DFT results

Pb₂Hg₂Pd (space group P4/mnc, No. 128) / DFT-r2SCAN / computed band gap 0.00 eV